First-principles data

SevenNet-l3i5 (machine-learned potential) predicts that IrPdGe2 in Pmn21 has a compression modulus of 139 GPa. PBEsol gives the neutral F interstitial in Bi$_2$K$_2$RbCs$_3$ in P3m1, no. 156 (cell size N$_{atoms}$ = 32) an electronic density of states near the Fermi level (within about 0.4 eV) of 1.041 states/eV per atom. r2SCAN gives a neutral Cu vacancy (next to 12 Cu) in Cu$_7$Ge in Fm-3m, no. 225 (cell size N$_{atoms}$ = 32) an electronic density of states near the Fermi level (within about 0.4 eV) of 0.269 states/eV per atom. HSE06 gives AlInPSb in P3m1, no. 156 an atomic volume of 27.3 Å³ per atom.